Compound  System  Method  Remark  Result
gaseous AsH(NHMe)2  name: bis(methylamino)arsine  ωB97M-V//ωB97X-D3(BJ)  -  N 2p weight in the hole orbital created by vertical ionization 83 %; H 1s weight in the hole orbital created by vertical ionization 11 %; root-mean-square (RMS) radius of the orbital from which the electron is removed in vertical ionization 2.0 angstrom
gaseous Ni(NH2)2  name: diamidonickel  ωB97M-V//ωB97X-D3(BJ)  spin-contaminated  N 2p weight in the hole orbital created by vertical ionization 84 %; Ni 3d weight in the hole orbital created by vertical ionization 15 %; root-mean-square (RMS) radius of the orbital from which the electron is removed in vertical ionization 1.3 angstrom
gaseous Ta(NtBu)Cl3  name: (tert-butylimido)trichlorotantalum  ωB97M-V//ωB97X-D3(BJ)  -  N 2p weight in the hole orbital created by vertical ionization 50 %; Ta 5d weight in the hole orbital created by vertical ionization 16 %; Cl 3p weight in the hole orbital created by vertical ionization 15 %; C 2p weight in the hole orbital created by vertical ionization 13 %; root-mean-square (RMS) radius of the orbital from which the electron is removed in vertical ionization 1.9 angstrom
gaseous BH2(NCO)  name: (isocyanato)borane  ωB97M-V//ωB97X-D3(BJ)  -  N 2p weight in the hole orbital created by vertical ionization 41 %; O 2p weight in the hole orbital created by vertical ionization 22 %; H 1s weight in the hole orbital created by vertical ionization 22 %; B 2p weight in the hole orbital created by vertical ionization 8 %; root-mean-square (RMS) radius of the orbital from which the electron is removed in vertical ionization 1.8 angstrom
gaseous MeN=CH2  name: N-methylmethanimine  ωB97M-V//ωB97X-D3(BJ)  -  N 2p weight in the hole orbital created by vertical ionization 65 %; H 1s weight in the hole orbital created by vertical ionization 18 %; N 2s weight in the hole orbital created by vertical ionization 9 %; C 2p weight in the hole orbital created by vertical ionization 6 %; root-mean-square (RMS) radius of the orbital from which the electron is removed in vertical ionization 1.4 angstrom
gaseous SnCl3(NC4H8)  name: trichloro(pyrrolidino)tin  ωB97M-V//ωB97X-D3(BJ)  -  N 2p weight in the hole orbital created by vertical ionization 69 %; H 1s weight in the hole orbital created by vertical ionization 15 %; C 2p weight in the hole orbital created by vertical ionization 6 %; Cl 3p weight in the hole orbital created by vertical ionization 4 %; root-mean-square (RMS) radius of the orbital from which the electron is removed in vertical ionization 1.6 angstrom
gaseous P(NH2)3  name: triaminophosphine  ωB97M-V//ωB97X-D3(BJ)  -  N 2p weight in the hole orbital created by vertical ionization 38 %; P 3p weight in the hole orbital created by vertical ionization 36 %; P 3s weight in the hole orbital created by vertical ionization 15 %; H 1s weight in the hole orbital created by vertical ionization 5 %; root-mean-square (RMS) radius of the orbital from which the electron is removed in vertical ionization 1.7 angstrom
gaseous Sc(NCO)3  name: tris(isocyanato)scandium  ωB97M-V//ωB97X-D3(BJ)  -  N 2p weight in the hole orbital created by vertical ionization 62 %; O 2p weight in the hole orbital created by vertical ionization 33 %; root-mean-square (RMS) radius of the orbital from which the electron is removed in vertical ionization 3.1 angstrom
gaseous MoO2Cl(NEtMe)  name: chloro(ethylmethylamido)dioxomolybdenum  ωB97M-V//ωB97X-D3(BJ)  -  N 2p weight in the hole orbital created by vertical ionization 56 %; O 2p weight in the hole orbital created by vertical ionization 11 %; H 1s weight in the hole orbital created by vertical ionization 10 %; C 2p weight in the hole orbital created by vertical ionization 8 %; Cl 3p weight in the hole orbital created by vertical ionization 6 %; Mo 4d weight in the hole orbital created by vertical ionization 6 %
gaseous BF3(NHMe2)  name: (dimethylamine)trifluoroboron  ωB97M-V//ωB97X-D3(BJ)  -  N 2p weight in the hole orbital created by vertical ionization 38 %; F 2p weight in the hole orbital created by vertical ionization 34 %; H 1s weight in the hole orbital created by vertical ionization 13 %; C 2p weight in the hole orbital created by vertical ionization 9 %; root-mean-square (RMS) radius of the orbital from which the electron is removed in vertical ionization 1.8 angstrom
gaseous As(NH2)3  name: triaminoarsine  ωB97M-V//ωB97X-D3(BJ)  -  N 2p weight in the hole orbital created by vertical ionization 52 %; As 4p weight in the hole orbital created by vertical ionization 28 %; As 4s weight in the hole orbital created by vertical ionization 12 %; root-mean-square (RMS) radius of the orbital from which the electron is removed in vertical ionization 1.8 angstrom
gaseous GeH3(NCO)  name: (isocyanato)germane  ωB97M-V//ωB97X-D3(BJ)  -  N 2p weight in the hole orbital created by vertical ionization 51 %; O 2p weight in the hole orbital created by vertical ionization 31 %; H 1s weight in the hole orbital created by vertical ionization 12 %; root-mean-square (RMS) radius of the orbital from which the electron is removed in vertical ionization 1.8 angstrom